First-principles data

We ran HSE06 on the Mg-Mg pair (Mg_Hf–Mg_Hf) in o-hafnium oxide (Pca21, no. 29) (charge -1, spin 1/2, about C1 symmetry, nucleus: Hf with 7 O at 2.04 to 2.50 Å, 3.25 Å from the atom with the most spin) (remark: this charge is never the stable one; the electron may be partly the host's own; the isotropic part lacks core polarization) and found that its Hf-177 isotropic HFCC is 0.41 MHz and its axial part (A∥ − A_iso)/2 of the ¹⁷⁷Hf hyperfine tensor is 2.17 MHz.